{"compound": "In2Al3N3P2", "space_group": "#160", "method": "r2SCAN+SOC", "volume per atom [A^3/atom]": 16.0}